Computed values

r²SCAN predicts that intermetallic SrMgRhZn (space group R3m) has a real part of the relative permittivity at 633 nm of -7.0 and a dielectric loss factor ε″ at 633 nm wavelength of 15. r²SCAN predicts that Ca2Rh3Sb (space group R-3m) has a CIELAB lightness of 82, a CIELAB a* of 1, a b* of 8 and a CIELAB chroma C* of 8. r2SCAN+rVV10 predicts that cesium selenide (Cs2Se) (space group Fdd2) has a ρ_calc of 4.14 g/cm3. In the lab, Cs2Se (phase not stated) shows a density of 4.39 g/cm³ (pycnometric). r2SCAN+U gives KPuO2(CO3) (space group P63/mmc) a 2p orbital population per C atom (occupied states) of 1.4, a centroid of the occupied C 2p PDOS (E_VBM = 0) of -6.90 eV, a 2p orbital population per O atom (occupied states) of 4.5 and a centroid of the occupied O 2p PDOS (E_VBM = 0) of -3.55 eV. r²SCAN predicts that Ca6MgZn2 (space group Immm) has an avg. Bader charge (Ca) of 1.14 e, an avg. Bader charge (Mg) of -2.23 e and an avg. Bader charge (Zn) of -2.30 e. r²SCAN gives intermetallic FeRuIrAl (space group F-43m) a magnetization of 0.90 T and a P(E_F) of 69 %. r²SCAN predicts that Ca4GeN4 (space group P-1) has a stiffness matrix element C45 of -16.8 GPa, a stiffness matrix element C46 of 4.2 GPa and a stiffness matrix element C56 of 3.8 GPa. r²SCAN gives intermetallic BaSr3Au3 (space group Cmcm) a plasma energy of 2.23 eV, a Fermi velocity v_F (rms) of 3.09 ×10⁵ m/s, a resistivity–mean free path product (ρλ) of 33.2 ×10⁻¹⁶ Ω m², a min. plasma freq. of 1.87 eV, a maximum Drude plasma frequency of 2.74 eV and a ρλ product along the best axis of 21.8 ×10⁻¹⁶ Ω m². r²SCAN gives AgCd (space group Pm-3m) an avg. Bader charge (Ag) of -0.24 e and an avg. Bader charge (Cd) of 0.24 e. r²SCAN gives titanium niobium aluminum nitride (TiNbAlN) (space group P-6m2) a bulk elastic modulus of 184 GPa. r2SCAN+U+rVV10 gives NH4CoBr3 (space group P-1) a nitrogen electric field gradient (V_zz) of 0.22 ×10²¹ V/m², a quadrupole asymmetry parameter for nitrogen of 0.65, an unsigned quadrupole coupling constant (QCC) of N of 0.109 MHz and a N NQR frequency ν_NQR (highest line) of 0.099 MHz. r2SCAN+rVV10 gives bismuth indium sulfide (BiInS3) (space group P2_1/m) a m_h* (∥ b) of 0.74 m₀, a hole eff. mass (7° from c) of 0.91 m₀ and a hole mass 7° off the bc-plane normal of 2.7 m₀.